Computed values

N3 Ti2 W2 [I4/mmm], neutral W self-interstitial (W_{i}), 35-atom cell, μi = μi(pure element)
functional: DFT-HSE06
remark: doubtful: it includes the strain energy of another functional's geometry
formation energy: 9.93 eV

N1 P3 V5 [P63/mcm], neutral interstitial O atom (O_{i}), 36-atom cell, μi = μi(pure element)
functional: DFT-r2SCAN
formation energy: 2.19 eV

Mg2Au2Ag [P4/mbm], neutral Mg-on-Ag antisite, 30-atom cell, from the pure elements
functional: DFT-r2SCAN
formation energy: -0.68 eV

Al2 As3 Ga6 N5 [P1], neutral Ga-on-Al antisite (Ga_{Al}) (next to 4 N), 32-atom cell, μi = μi(pure element)
functional: PET-MAD-S 1.6 (machine-learned potential)
formation energy: 1.44 eV

Al3 Mg2 Ni1 [P63/mmc], neutral Ni monovacancy (V_{Ni}), 36-atom cell, μi = μi(pure element)
functional: MACE-MPA-0 (machine-learned potential)
formation energy: 2.09 eV

Cd3 Hg1 S5 Zn1 [P1], neutral Cd monovacancy (V_{Cd}) (site 3 of 3), 30-atom cell, μi = μi(pure element)
functional: DFT-PBEsol
formation energy: 3.79 eV

In3GaTe2Se2 [Pm], neutral In vacancy (next to 1 Ga, 1 Se and 2 Te), 32-atom cell, from the pure elements
functional: r2SCAN+D3(BJ)-ATM
formation energy: 2.36 eV

Ni3Cu3S8 [R-3m], neutral Cu-on-Ni antisite, 28-atom cell, from the pure elements
functional: DFT-r2SCAN
formation energy: 1.10 eV

Pb4 S5 Se2 Sn3 [Cm], neutral Pb-on-Sn antisite (Pb_{Sn}) (site 1 of 3), 42-atom cell, μi = μi(pure element)
functional: rev-vdW-DF2
remark: doubtful: it includes the strain energy of another functional's geometry
formation energy: -0.14 eV

VIrO5 [C2/c], neutral O vacancy (site 2 of 3), 28-atom cell, from the pure elements
functional: DFT-HSE06
remark: doubtful: it includes the strain energy of another functional's geometry
formation energy: 3.17 eV

Co1 Ni1 Zn1 Zr1 [F-43m], neutral Ni-on-Co antisite (Ni_{Co}), 32-atom cell, μi = μi(pure element)
functional: MACE-MPA-0 (machine-learned potential)
formation energy: -0.30 eV

Cs1 H1 Se1 [P-1], neutral Se monovacancy (V_{Se}), 36-atom cell, μi = μi(pure element)
functional: MACE-MPA-0 (machine-learned potential)
remark: doubtful: it relaxed to a cell whose proportions differ from the given one's by over 8%
formation energy: 2.20 eV

Cd3STe2 [Imm2], neutral Te vacancy, 30-atom cell, from the pure elements
functional: SCAN+rVV10
remark: doubtful: it includes the strain energy of another functional's geometry
formation energy: 2.58 eV

Au1 Cs2 Sb1 [Cmcm], neutral Sb-on-Au antisite (Sb_{Au}), 32-atom cell, μi = μi(pure element)
functional: DFT-r2SCAN
formation energy: 0.72 eV

F6 Ra1 Sr2 [I4/mmm], neutral interstitial H atom (H_{i}), 36-atom cell, μi = μi(pure element)
functional: DFT-HSE06
remark: doubtful: it includes the strain energy of another functional's geometry
formation energy: 2.42 eV

Cs3RhF6 [R-3], neutral Cs vacancy (site 1 of 2), 30-atom cell, from the pure elements
functional: SevenNet-l3i5 (machine-learned potential)
formation energy: 2.92 eV

magnesium telluride (MgTe) [Imm2], neutral interstitial He atom (He_{i}), Mg-rich chemical potentials, 32 atoms per supercell, biaxial ε∥ = +0.5% in (110)
functional: LAK
remark: doubtful: it includes the strain energy of another functional's geometry
formation energy: 0.34 eV

Mo7 Ti1 [P2/m], neutral Mo monovacancy (V_{Mo}) (site 1 of 4), molybdenum-rich, 32 atoms/cell
functional: PET-OMAD-S (machine-learned potential)
formation energy: 3.33 eV

C5 Nb1 Si3 W1 [P3m1], neutral Si monovacancy (V_{Si}) (site 3 of 3), 40-atom cell, μi = μi(pure element)
functional: DFT-r2SCAN
formation energy: 5.88 eV

Pd1 S8 V4 [I-4m2], neutral S monovacancy (v_{S}) (4-fold site), 26-atom cell, μi = μi(pure element)
functional: DFT-r2SCAN
formation energy: -0.37 eV

O6 Ti2 V1 [P42/mnm], neutral Ti-on-vanadium antisite (Ti_{V}), 36-atom cell, μi = μi(pure element)
functional: DFT-PBEsol
formation energy: -2.24 eV

Ge1 W3 [Pm-3n], neutral W monovacancy (V_{W}), tungsten-rich, 32 atoms/cell
functional: DFT-PBEsol
formation energy: 1.17 eV

As1 Cu1 Pd2 [Fm-3m], neutral Cu-on-As antisite (Cu_{As}), 32-atom cell, μi = μi(pure element)
functional: DFT-HSE06
remark: doubtful: it includes the strain energy of another functional's geometry
formation energy: 0.27 eV

As1 In6 P4 Sb1 [C2], neutral P monovacancy (V_{P}) (site 4 of 4), 36-atom cell, μi = μi(pure element)
functional: DFT (LDA)
remark: doubtful: it includes the strain energy of another functional's geometry
formation energy: 2.11 eV

As2 Cs2 Ge1 [Ibam], neutral Ge-on-As antisite (Ge_{As}), 30-atom cell, μi = μi(pure element)
functional: WC
remark: doubtful: it includes the strain energy of another functional's geometry
formation energy: 1.07 eV

Ni2 Pd1 Si2 [P4/mbm], neutral Si monovacancy (V_{Si}), 30-atom cell, μi = μi(pure element)
functional: DFT-PBEsol
formation energy: 1.64 eV

Bi1 Ca1 In2 [P4/mmm], neutral In-on-Ca antisite (In_{Ca}), 32-atom cell, μi = μi(pure element)
functional: DFT-r2SCAN
formation energy: 2.20 eV

ordered CdS0.8Se0.2 [Cm], neutral Cd monovacancy (V_{Cd}) (site 4 of 5), 30-atom cell, μi = μi(pure element)
functional: MACE-MPA-0 (machine-learned potential)
formation energy: 2.92 eV

CaPdIn5 [P4/mmm], neutral Pd vacancy, 28-atom cell, from the pure elements
functional: r2SCAN+rVV10
formation energy: 1.92 eV

Ga1 Mg1 Pd1 [I4mm], neutral Pd-on-Ga antisite (Pd_{Ga}), 27-atom cell, μi = μi(pure element)
functional: DFT-PBEsol
formation energy: -0.20 eV

ordered Ga0.375Al0.625As [Cm], neutral Al monovacancy (V_{Al}) (site 2 of 4), 32-atom cell, μi = μi(pure element)
functional: DFT-PBEsol
remark: doubtful
formation energy: 3.76 eV

Lu4Se3S [Pm-3m], neutral Lu vacancy (next to 2 S and 4 Se), 32-atom cell, from the pure elements
functional: r2SCAN+D4
formation energy: -0.34 eV